Ga2ScAlO6 in R3; WC; alloy formation enthalpy from the R3c parent compounds GaAlO3 and GaScO3 12.79 meV per atom